Simulation summary

SrRhO6I (space group P312), neutral interstitial F atom, 27-atom simulation cell, with respect to the elemental phases | mBEEF (remark: doubtful: it includes the strain energy of another functional's geometry) | formation energy: -0.12 eV
perovskite BaSnO3, Cr dopant on a Sn site, site fraction 1/8 | r²SCAN (remark: doubtful) | theoretical widest gap near the Fermi level: 1.414 eV [measured: BaSnO3 (cubic perovskite, Pm-3m): band gap 2.99 eV (single crystal, 298 K, indirect, melt-grown, undoped, optical absorption)]
YCo4Sn2Ge4 (space group I-42m), (001) surface, 4.2 Å film | PBEsol | density of states within about 0.2 eV of the Fermi level: 0.705 states/eV per atom
(110) Heusler TiCo2Al surface (space group Fm-3m), film thickness 4.1 Å | SevenNet-l3i5 (machine-learned potential) | surface energy: 1.87 J/m²
CaFeCoC2 (space group I-4m2), B dopant on a C site, 10% B doping | WC | density of states within about 0.4 eV of the Fermi level: 0.407 states/eV per atom
(100) ZrCoPt2 surface (space group I4/mmm), film thickness 7.8 Å | HSE06 | net magnetic moment: 0.34 μB per atom
BeCd2SeTe2 (space group Imm2), (100) surface, 8.4 Å film | SCAN | ionization potential: 5.40 eV
SrCaCuN (space group Cmcm) | r²SCAN | shear modulus (Hill average): 29.69 GPa | Young's modulus (Hill average): 73.89 GPa | Poisson's ratio (Hill average): 0.244 | longitudinal speed of sound in a polycrystal: 4.692 km/s | transverse speed of sound in a polycrystal: 2.729 km/s | elastic Debye temperature: 324.8 K